Simulation summary

When Ir2Sc3 (P-3m1) (element: Sc) is calculated with DFT-r2SCAN, the average screening-induced shift of the scandium 2p3/2 level is 0.45 eV.